| Compound | Symmetry | Functional | Remark | Top optical phonon [cm-1] |
|---|---|---|---|---|
| Sc$_2$AlN$_3$ | Cm, #8 | MACE-MPA-0 (machine-learned potential) | without LO-TO splitting | 644 |